{"compound": "SrPdNiGa5", "space_group": "Imm2", "method": "DFT (PBEsol)", "atomic volume [A^3/atom]": 18}
{"compound": "hexagonal Zr6FeBi2 intermetallic", "space_group": "P-62m, #189", "method": "r2SCAN meta-GGA", "atomic volume [A^3/atom]": 22}